Calculated properties

According to DFT-PBEsol, ZrO2 (Pca2₁) doped with Sn at 6.25% of the cation sublattice (biaxially strained (0%) (111) film, one Zr30Sn2O64 special quasi-random supercell, monodomain state, direction 1 the long axis and direction 3 the polar axis, with P measured from fluorite) (remark: not checked against measurements) has an elastic stiffness C11 of 331 GPa, an elastic stiffness C22 of 367 GPa, an elastic stiffness C33 of 355 GPa, an elastic stiffness C23 of 119 GPa, an elastic stiffness C13 of 94 GPa and an elastic stiffness C12 of 130 GPa.
At the DFT-HSE06 level, ZrO2 (polar orthorhombic, Pca2_1) co-doped with La on 3.12% and Sc on 3.12% of cation sites, with charge-compensating vacancies on 1.56% of the O sublattice (fully relaxed (zero stress), one Zr30LaScO63 SQS realization, single ferroelectric domain, Voigt axes 1 ∥ long lattice vector and 3 ∥ P counted from fluorite) (remark: not checked against measurements) shows an elastic stiffness C11 of 335 GPa, an elastic stiffness C22 of 378 GPa, an elastic stiffness C33 of 379 GPa, an elastic stiffness C23 of 122 GPa, an elastic stiffness C13 of 98 GPa and an elastic stiffness C12 of 128 GPa.
According to DFT-r2SCAN, the polar Pca2₁ phase of HfO2 with 3.12 cat.% Y and 3.12 cat.% V (fully relaxed (zero stress), one Hf30YVO64 SQS realization, single ferroelectric domain, Voigt axes 1 ∥ long lattice vector and 3 ∥ P counted from fluorite) (remark: not checked against measurements) has an elastic stiffness C11 of 309 GPa, an elastic stiffness C22 of 392 GPa, an elastic stiffness C33 of 389 GPa, an elastic stiffness C23 of 125 GPa, an elastic stiffness C13 of 88 GPa and an elastic stiffness C12 of 117 GPa.
According to DFT (LDA), AlN in the wurtzite structure with 25% Mg and 25% Zr cation substitution and with doped and dopant-free cation planes alternating along c (Al24Mg12Zr12N48 supercell, zero stress, monodomain) (remark: not checked against measurements) has an elastic stiffness C11 of 265 GPa, an elastic stiffness C12 of 125 GPa, an elastic stiffness C13 of 122 GPa, an elastic stiffness C33 of 179 GPa and an elastic stiffness C44 of 70 GPa.
At the r²SCAN+rVV10 level, polar orthorhombic (Pca21) HfO2 with La on 12.5% of the cation sites, Si on 6.25% of the cation sites and compensating vacancies on 3.12% of the O sites (stress-free, one quasi-random Hf26La4Si2O62 cell, single domain, axis 1 the long one and 3 along the polarization as counted from fluorite) (remark: not checked against measurements) shows an elastic stiffness C11 of 300 GPa, an elastic stiffness C22 of 345 GPa, an elastic stiffness C33 of 332 GPa, an elastic stiffness C23 of 132 GPa, an elastic stiffness C13 of 102 GPa and an elastic stiffness C12 of 137 GPa.
At the DFT-HSE06 level, the polar Pca2₁ phase of ZrO2 with 6.25 cat.% Sc and 3.12 cat.% W (fully relaxed (zero stress), one Zr29Sc2WO64 SQS realization, single ferroelectric domain, Voigt axes 1 ∥ long lattice vector and 3 ∥ P counted from fluorite) (remark: not checked against measurements) shows an elastic stiffness C11 of 310 GPa, an elastic stiffness C22 of 388 GPa, an elastic stiffness C33 of 384 GPa, an elastic stiffness C23 of 122 GPa, an elastic stiffness C13 of 82 GPa and an elastic stiffness C12 of 115 GPa.
According to r²SCAN+rVV10, the polar Pca2₁ phase of HfO2 with 3.12 cat.% Ba and 3.12 cat.% W (fully relaxed (zero stress), one Hf30BaWO64 SQS realization, single ferroelectric domain, Voigt axes 1 ∥ long lattice vector and 3 ∥ P counted from fluorite) (remark: not checked against measurements) has an elastic stiffness C11 of 342 GPa, an elastic stiffness C22 of 389 GPa, an elastic stiffness C33 of 365 GPa, an elastic stiffness C23 of 132 GPa, an elastic stiffness C13 of 98 GPa and an elastic stiffness C12 of 138 GPa.
At the r²SCAN+rVV10 level, wurtzite GaN with Ca on 4.17% of the cation sites and Sn on 4.17% of the cation sites (stress-free, one quasi-random Ga44Ca2Sn2N48 cell, single domain) (remark: not checked against measurements) shows an elastic stiffness C11 of 335 GPa, an elastic stiffness C12 of 132 GPa, an elastic stiffness C13 of 102 GPa, an elastic stiffness C33 of 360 GPa and an elastic stiffness C44 of 88 GPa.
According to DFT-PBEsol, polar orthorhombic (space group No. 29) HfO2 with Sr on 3.12% of cation sites, compensating V_O on 1.56% and uncompensated V_O on 3.12% of O sites (fully relaxed (zero stress), one Hf31SrO61 SQS realization, single ferroelectric domain, Voigt axes 1 ∥ long lattice vector and 3 ∥ P counted from fluorite) (remark: not checked against measurements) has an elastic stiffness C11 of 356 GPa, an elastic stiffness C22 of 358 GPa, an elastic stiffness C33 of 353 GPa, an elastic stiffness C23 of 122 GPa, an elastic stiffness C13 of 114 GPa and an elastic stiffness C12 of 142 GPa.
According to DFT-r2SCAN, the polar Pca2₁ phase of Hf0.5Zr0.5O2 with 6.25 cat.% Ga and 6.25 cat.% P (fully relaxed (zero stress), one Hf14Zr14Ga2P2O64 SQS realization, single ferroelectric domain, Voigt axes 1 ∥ long lattice vector and 3 ∥ P counted from fluorite) (remark: not checked against measurements) has an elastic stiffness C11 of 254 GPa, an elastic stiffness C22 of 310 GPa, an elastic stiffness C33 of 327 GPa, an elastic stiffness C23 of 120 GPa, an elastic stiffness C13 of 88 GPa and an elastic stiffness C12 of 88 GPa.
At the DFT-PBEsol level, the polar Pca2₁ phase of Hf0.5Zr0.5O2 with 6.25 cat.% Sc and 6.25 cat.% P (fully relaxed (zero stress), one Hf14Zr14Sc2P2O64 SQS realization, single ferroelectric domain, Voigt axes 1 ∥ long lattice vector and 3 ∥ P counted from fluorite) (remark: not checked against measurements; linear only in small strains) shows an elastic stiffness C11 of 328 GPa, an elastic stiffness C22 of 335 GPa, an elastic stiffness C33 of 331 GPa, an elastic stiffness C23 of 130 GPa, an elastic stiffness C13 of 108 GPa and an elastic stiffness C12 of 135 GPa.
According to DFT-PBEsol, the polar Pca2₁ phase of HfO2 with 9.38 cat.% La and 9.38 cat.% V (fully relaxed (zero stress), one Hf26La3V3O64 SQS realization, single ferroelectric domain, Voigt axes 1 ∥ long lattice vector and 3 ∥ P counted from fluorite) (remark: not checked against measurements; the polar phase is strongly distorted) has an elastic stiffness C11 of 161 GPa, an elastic stiffness C22 of 294 GPa, an elastic stiffness C33 of 318 GPa, an elastic stiffness C23 of 107 GPa, an elastic stiffness C13 of 52 GPa and an elastic stiffness C12 of 61 GPa.